DFT-HSE06 run on missing O atom near the interface of an Al2O3 film on GaN(0001), interface 2, GaN (000-1) (N face)/amorphous Al2O3, d = 3.2 Å into the Al2O3, site bonded to 3 Al atoms (remark: one site in one model; the glass itself may hold the carrier; this method missed its lab check) finished: Franck–Condon (vertical) charge transition level, +1 → 0, above the GaN valence band edge = 3.95 eV, E_rel (q: +1 → 0, after the vertical transition) = 0.82 eV, Franck–Condon (vertical) charge transition level, 0 → +1, above the GaN valence band edge = 1.80 eV, E_rel (q: 0 → +1, after the vertical transition) = 1.33 eV, configuration-coordinate difference ΔQ between the +1 and 0 charge states = 2.4 amu^½ Å
DFT-HSE06 run on near-interface H_i at the GaN(0001)/pseudomorphic Al0.25Ga0.75N interface, within GaN at 5.3 Å from interface 1, formed by its Ga face (0001) and Al0.25Ga0.75N, bonding changes from 1 N at charge +1 to 3 Ga at charge -1 (remark: one site in one model; one charge is only metastable; this method missed its lab check; includes rebonding) finished: Franck–Condon (vertical) charge transition level, 0 → +1, above the GaN valence band edge = 0.04 eV, E_rel (q: 0 → +1, after the vertical transition) = 3.68 eV, configuration-coordinate difference ΔQ between the +1 and 0 charge states = 7.4 amu^½ Å
DFT-HSE06 run on N vacancy near the Si3N4/GaN interface, polar faces of GaN, 1.4 Å into GaN from interface 1, Ga-polarity (0001) face of GaN touching Si3N4, 4 bonds to Ga (remark: one site in one model; this method missed its lab check) finished: Franck–Condon (vertical) charge transition level, 0 → -1, above the GaN valence band edge = 3.88 eV, E_rel (q: 0 → -1, after the vertical transition) = 0.68 eV, Franck–Condon (vertical) charge transition level, -1 → 0, above the GaN valence band edge = 2.41 eV, E_rel (q: -1 → 0, after the vertical transition) = 0.79 eV, configuration-coordinate difference ΔQ between the 0 and -1 charge states = 3.2 amu^½ Å
DFT-HSE06 run on O vacancy near the SiO2/GaN interface, polar faces of GaN, GaN(0001)/a-SiO2, Ga face, interface 1, 0.7 Å into a-SiO2, site coordinated by 2 Ga + 1 Si (remark: one site in one model; one charge is only metastable; includes a wider rearrangement of the stack; this method missed its lab check; includes rebonding) finished: Franck–Condon (vertical) charge transition level, -2 → -1, above the GaN valence band edge = 2.19 eV, E_rel (q: -2 → -1, after the vertical transition) = 1.69 eV, configuration-coordinate difference ΔQ between the -1 and -2 charge states = 16.0 amu^½ Å